Computed values

[DFT (LDA)] single layer of In2S3 adopting an α-In2Se3-type lattice, at +4% biaxial strain, in a form with sixfold metals and the middle anion centred (AbCaB), on the polar form's lattice (remark: not checked against measurements): relative energy (polar phase set to zero) = 150.74 meV per 5-atom cell
[DFT-PBEsol] an α-In2Se3-type monolayer of Ga2S3, at +4% biaxial strain, in a form that is polar, but stacked as AbBaC, on the polar form's lattice (remark: not checked against measurements): relative energy (polar phase set to zero) = 3.44 meV per 5-atom cell
[DFT-PBEsol] monolayer of In2Se3 based on the α-In2Se3 structure, at +1% biaxial strain, in a form with sixfold metals and the middle anion centred (AbCaB), on the polar form's lattice (remark: not checked against measurements): relative energy (polar phase set to zero) = 110.72 meV per 5-atom cell
[HSE06 on r²SCAN+rVV10 geometries] single layer of Ga2Se3 adopting an α-In2Se3-type lattice, at -2% biaxial strain, in a form with sixfold metals and the middle anion centred (AbCaB), on the polar form's lattice (remark: not checked against measurements): relative energy (polar phase set to zero) = 420.28 meV per 5-atom cell